PtCu3 (Cmmm) was studied in r²SCAN, where its intrinsic resistivity at 300 K equals 3.2 μΩ cm. When PtCu3 (Fm-3m) is measured, the resistivity is 1.8 μΩ cm (298 K, disordered, phonon part only). Within HISS, ScPt2Zn (Fmmm) is found to have a N(E) within ~0.4 eV of EF of 0.232 states/eV per atom. In3Ga2P3Sb2 (R3m) (+3% uniaxial strain parallel to [1-100]) was studied in PBEsol, where its cell volume per atom equals 27.0 A^3/atom. Ag2SnPbBr6 (Cm) (-1% (001) biaxial strain) was studied in LDA, where its cell volume per atom equals 33.0 A^3/atom. Sc3GaC (P6_3/mmc) was studied in r2SCAN+D3(BJ), where its calculated energy band gap equals 0.00 eV. Within LDA, ordered Ni3Sb0.5As0.5 (Cmmm) is found to have a N(E) within ~0.2 eV of EF of 0.858 states/eV per atom. Zr6CuAg (Pm-3) was studied in r2SCAN+SOC, where its cell volume per atom equals 20.7 A^3/atom. Within PBEsol, CaCoSn (P4/nmm) is found to have a N(E) within ~0.2 eV of EF of 0.756 states/eV per atom, a spin polarization near the Fermi level of 19.08 %, a GH of 29.50 GPa, an E_Hill of 75.46 GPa, an elastic constant C11 of 111.7 GPa and an elastic constant C12 of 24.98 GPa.